Calculated properties

HSE06-D3(BJ)//r2SCAN+rVV10 with a ωB97M-V cluster correction gives the etch step (*N)2(*NH)SiH + HF(g) + HF(g) → (*N)(*NH)SiHF + *NH + HF(g) (HF breaking the Si-N back bond (to *N), with a second HF as the proton's relay) on β-Si₃N₄(0001) with surface Si-H and NH densities of 6.0 and 6.0 nm⁻² (1.50 nm² cell) (remark: r2SCAN+rVV10 missed its lab check on barriers; a better way to the gas may need less) an overall activation energy (maximum energy rise from any state to any later state, desorption included) of 0.90 eV.
HSE06-D3(BJ)//r2SCAN+rVV10 gives the reaction O-H* + O-Hf(NMe2)3* → (O)2Hf(NMe2)2* + HNMe2 (later ligand exchange; following O-H* + Hf(NMe2)4 → O-Hf(NMe2)3* + HNMe2; the grafted Hf is bonded to two O of the surface) on hydroxylated m-HfO₂(1̄11), OH_t = 2.3 nm⁻² and OH_br = 2.3 nm⁻² (t = terminal, br = bridging) (1.31 nm² cell) (remark: r2SCAN+rVV10 missed its lab check on barriers; the path ends above the lowest product, and the step's own rise may be far lower) an overall activation energy, largest rise from any state to a later one, with desorption included of 1.84 eV.
RPBE//r2SCAN+rVV10 gives the etch step *In + *OH + HF(g) + H2O(g) → *In-F + H2O(g) + H2O(g) (HF turning OH into H2O, with H2O as the proton's relay) on bixbyite In₂O₃(111) hydroxylated with 3.4 bridging OH nm⁻² (1.78 nm² cell) (remark: not checked against measurements; a higher saddle may lie on the way; includes a rearrangement after desorption; no saddle was found; the barrier from the intact adsorbed state is unknown) an overall activation energy (maximum energy rise from any state to any later state, desorption included) of 0.70 eV.
r2SCAN+rVV10 gives the reaction N-H* + BCl3 → N-BCl2* + HCl (first ligand exchange) on AlN(10-10), with one NH2 on each top Al and one H on each top N (0.93 nm² cell) (remark: this method missed its lab check on barriers; the path ends above the lowest product, and the step's own rise may be far lower) an overall activation energy (maximum energy increase from any state to any later state, including desorption) of 1.32 eV.